First-principles data

| Compound | Symmetry | Theory | Result |
|---|---|---|---|
| Fe5GaP | P4/mmm | DFT (r2SCAN) | mean atoms-in-molecules (AIM) charge on Fe 0.21 e; mean atoms-in-molecules (AIM) charge on Ga -0.09 e; mean atoms-in-molecules (AIM) charge on P -0.98 e |
| monoclinic Se2V | P2_1/m | r²SCAN+rVV10 | magnetic moment 0.36 Bohr magnetons per atom |